Compound & Space group & Theory & Calculated VBM–CBM gap [eV] & measured \\
\hline
Ba2PdOsO6 & C2/m & hybrid DFT (HSE06) & 1.05 & - \\
La2HAsO & I-4m2 & hybrid DFT (HSE06) & 0.47 & - \\
Ag2RhF8 & C2/m & hybrid DFT (HSE06) & 1.75 & - \\
LaRhZn3 & P21/m & DFT (r2SCAN) & 0.00 & - \\
YCu2AgP2 & P-3m1 & hybrid DFT (HSE06) & 0.00 & - \\
Ag2CdGeCl6 & R3 & hybrid DFT (HSE06) & 3.64 & - \\
MnNb3Se6 & P6322 & hybrid DFT (HSE06) & 0.00 & - \\
MnSnF4 & C2/c & hybrid DFT (HSE06) & 4.05 & - \\
HfCo3Al2 & P-3m1 & DFT (r2SCAN) & 0.00 & - \\
Ba2Cd2Sb3 & C2/m & hybrid DFT (HSE06) & 0.51 & - \\
Tutton salt Cs2Co(SO4)2·6H2O & - & hybrid DFT (HSE06) & 5.11 & - \\
Chevrel-phase PbMo6Se8 & - & DFT (r2SCAN) & 0.00 & band gap 0 eV (Chevrel phase, a metal, no gap) \\
Li4IBrCl2 & Pmn21 & hybrid DFT (HSE06) & 5.87 & - \\
Cs3MgMn2Cl9 & R3m & hybrid DFT (HSE06) & 5.38 & - \\
Hg3Te3SO12 & P-1 & r2SCAN+rVV10 & 2.82 & - \\
LaAsP4 & P21/m & hybrid DFT (HSE06) & 0.64 & - \\